Computed values

Cs2 Ge1 O12 W3 [C2, #5]; r²SCAN; energy separation between the two highest valence bands: 0.04 eV